DFT results

| Formula | Symmetry | System | Theory | Remark | Isotropic ²⁹Si hyperfine parameter A_iso [MHz] | ²⁹Si anisotropic hyperfine parameter b (with A∥ = a + 2b) [MHz] |
|---|---|---|---|---|---|---|
| α-quartz SiO2 | - | complex of a B dopant on a Si site and a C dopant on an O site, charge 0, spin 1/2, about C1 symmetry, nucleus: Si with 3 O at 1.62 to 1.63 Å and 1 C at 1.85 Å, 1.85 Å from the atom with the most spin | PBEsol on HSE06 geometries | the isotropic part lacks core polarization | 44.4 | -3.44 |
| diamond cubic Si | Fd-3m | complex of Al at a substitutional site and Al at a substitutional site, charge -1, spin 1/2, about D3d symmetry, nucleus: Si with 4 Si at 2.35 to 2.36 Å, 3.74 Å from the atom with the most spin, mean of 6 alike | DD-PBE0 on HSE06 geometries | the isotropic part lacks core polarization | -15.3 | -3.55 |
| 4H-SiC | P63mc | complex of a B dopant on a C site and a vacant C site, 4H polytype, charge 0, spin 1/2, on the quasi-cubic site of C and the quasi-cubic site of C, about C1 symmetry, nucleus: Si with 3 C at 1.85 to 1.91 Å, with the most spin | PBEsol on HSE06 geometries | the isotropic part lacks core polarization | -174 | -21.9 |
| β-Si3N4 | P63/m | interstitial H next to interstitial H, charge -1, spin 1/2, about Cs symmetry, nucleus: Si with 4 N at 1.74 to 1.85 Å, with the most spin, mean of 2 alike | PBEsol on HSE06 geometries | this charge is never the stable one; the isotropic part lacks core polarization | -73.9 | -22.3 |